Q: What does DFT-HSE06 give for the C-Ti pair (C$_{\mathrm{i}}$–Ti$_{\mathrm{Si}}$) in 4H-SiC (space group P6$_{3}$mc) (4H polytype, charge -1, spin 1/2, on the quasi-cubic site of Si, about Cs symmetry, nucleus: Si with 4 C at 1.80 to 1.90 Å, 2.62 Å from the atom with the most spin, mean of 2 alike)?
A: The net spin on the atom (in its Voronoi cell) is 0.047 electrons, the net s spin on the atom (in its PAW sphere) is 0.015 electrons, the net p spin on the atom (in its PAW sphere) is 0.025 electrons and the net d spin on the atom (in its PAW sphere) is 0.004 electrons.

Task: estimate the DD-PBE0 on HSE06 geometries result for the Y-La pair (Y$_{\mathrm{Hf}}$–La$_{\mathrm{Hf}}$) in polar orthorhombic HfO$_{2}$ (space group Pca2$_{1}$) (charge -1, spin 1/2, about C1 symmetry, nucleus: Hf with 7 O at 2.03 to 2.27 Å, 2.06 Å from the atom with the most spin) (remark: this charge is never the stable one; the electron may be partly the host's own).
Answer: net spin on the atom (in its Voronoi cell) -0.014 electrons